First-principles data

HSEsol predicts that Bi on the B site (Bi(B)) in c-boron arsenide (minimum-energy configuration at every charge state) (remark: not checked against measurements) has an isotropic principal value of the elastic dipole (positive if it expands the crystal) (charge +1, Fermi level at the valence band top) of 26.0 eV.

DD-r2SCAN predicts that Cl on S's site next to a vacancy of Zn in zinc-blende ZnS (F-43m) (in its lowest form at each charge) (remark: not checked against measurements) has an isotropic principal value of the elastic dipole (positive if it expands the crystal) (charge -1, Fermi level at the valence band top) of -2.5 eV.

HSE06 gives Sb on the Ga site (Sb(Ga)) in 3C-gallium phosphide (minimum-energy configuration at every charge state) (remark: not checked against measurements) an isotropic principal value of the elastic dipole (positive if it expands the crystal) (charge 0) of 9.8 eV.

HSE06 gives S on Ge's site in diamond-cubic Ge (Fd-3m) (in its lowest form at each charge) an isotropic principal value of the elastic dipole (positive if it expands the crystal) (charge +1, Fermi level at the valence band top) of 2.4 eV.

DD-r2SCAN gives interstitial Ga in zinc-blende GaAs (F-43m) (in its lowest form at each charge) an isotropic principal value of the elastic dipole (positive if it expands the crystal) (charge +1, Fermi level at the valence band top) of 9.6 eV.